Simulation summary

Calculations on Rh6AlHf2Sc3 (space group Immm, orthorhombic) ((010) in-plane biaxial strain of -3.6%) with r2SCAN (remark: without LO-TO splitting) yield a top optical phonon of 295 cm⁻¹.
Calculations on NiRu3Ti2 (space group R-3m, rhombohedral) with PBEsol (remark: without LO-TO splitting) yield a top optical phonon of 364 cm⁻¹.
Calculations on MoZrS4 (space group Pm, monoclinic) (under biaxial strain of +3% in the (001) plane, other dimensions fixed) with GFN1-xTB (tight binding) (remark: doubtful: it relaxed to a cell whose proportions differ from the given one's by over 8%; without LO-TO splitting) yield a top optical phonon of 328 cm⁻¹.
With r2SCAN, we obtain for TiSi3O8 (space group Cmmm, orthorhombic) (remark: without LO-TO splitting) a top optical phonon of 924 cm⁻¹.
Calculations on TiClI3 (space group P63mc, hexagonal) with r²SCAN+D3(BJ) (remark: without LO-TO splitting) yield a top optical phonon of 463 cm⁻¹.
Calculations on ordered La3As1.5P0.5 (space group Cm, monoclinic) (+1.5% uniaxial deformation along [100], cell otherwise fixed) with r2SCAN (remark: without LO-TO splitting) yield a top optical phonon of 244 cm⁻¹.
With r2SCAN, we obtain for Al2Ag2La (space group I4/mmm, tetragonal) (remark: without LO-TO splitting) a top optical phonon of 336 cm⁻¹.
Calculations on LaRu2GeP (space group I4mm) (+2% biaxial strain in the (001) plane) with SevenNet-0 (machine-learned potential) (remark: without LO-TO splitting) yield a top optical phonon of 319 cm⁻¹.
Calculations on LaPtSb (space group P3m1) with PBEsol (remark: without LO-TO splitting) yield a top optical phonon of 190 cm⁻¹.
With PBEsol, we obtain for MgCaSrPAs (space group Cmc21, orthorhombic) (P = 1 GPa) (remark: without LO-TO splitting) a top optical phonon of 348 cm⁻¹.
Calculations on B2 CuPd with HSE06 (remark: without LO-TO splitting) yield a top optical phonon of 208 cm⁻¹.
Calculations on AlPO4 (space group Cmcm, orthorhombic) with PBEsol (remark: without LO-TO splitting) yield a top optical phonon of 1172 cm⁻¹.
Calculations on HgAg2GeS3Te (space group Cm, monoclinic) (under biaxial strain of +3% in the (001) plane, other dimensions fixed) with r2SCAN (remark: without LO-TO splitting) yield a top optical phonon of 335 cm⁻¹.
With SevenNet-l3i5 (machine-learned potential), we obtain for Ru2RhCo (space group P2/m) (remark: without LO-TO splitting) a top optical phonon of 250 cm⁻¹.
Calculations on MgScTi (space group P3m1) (on the lattice of MgScZr) with r2SCAN (remark: without LO-TO splitting) yield a top optical phonon of 224 cm⁻¹.
With r2SCAN, we obtain for Ga2NbMg (space group P4/mmm, tetragonal) (remark: without LO-TO splitting) a top optical phonon of 319 cm⁻¹.
With PBEsol, we obtain for SnAg5 (space group P-62m, hexagonal) ((0001) in-plane biaxial strain of +1%) (remark: without LO-TO splitting) a top optical phonon of 165 cm⁻¹.
Calculations on CuTi2Ge (space group P4/mmm, tetragonal) ((001) in-plane biaxial strain of +0.5%) with optPBE-vdW (remark: without LO-TO splitting) yield a top optical phonon of 303 cm⁻¹.
Calculations on Cu3Ba2S5 (space group Cmmm, orthorhombic) ((001) in-plane biaxial strain of +2%) with PBEsol (remark: without LO-TO splitting) yield a top optical phonon of 340 cm⁻¹.
With MACE-MPA-0+D3(BJ) (machine-learned potential), we obtain for ordered Ga0.4Al0.6As0.6Sb0.4 (space group Imm2, orthorhombic) ((001) in-plane biaxial strain of -1.5%) (remark: without LO-TO splitting) a top optical phonon of 348 cm⁻¹.
With PET-OMat-S (machine-learned potential), we obtain for AlGa2AsSb2 (space group P3m1, trigonal) (remark: without LO-TO splitting) a top optical phonon of 317 cm⁻¹.
With r²SCAN+D3(BJ), we obtain for Sb4Se3 (space group R-3m) (+2% uniaxial strain along [1-100]) (remark: without LO-TO splitting) a top optical phonon of 197 cm⁻¹.
Calculations on ordered GaP0.25As0.25Sb0.5 (space group P-4m2, tetragonal) (with the lattice vectors of In4PAsSb2) with SevenNet-l3i5 (machine-learned potential) (remark: without LO-TO splitting) yield a top optical phonon of 238 cm⁻¹.
With PBEsol, we obtain for PdV5 (space group Cmmm, orthorhombic) (remark: without LO-TO splitting) a top optical phonon of 291 cm⁻¹.